First-principles data

When ordered Cd0.375Zn0.625Br2 in C2, #5 (temperature: 300) is calculated with Boltzmann equation in r²SCAN+rVV10, the mean relative phonon linewidth at room temperature (dispersion-corrected r2SCAN) is 4.7 % and the proportion of κ_lat due to interband phonon tunnelling at room temperature (r2SCAN with vdW interactions) is 53 %.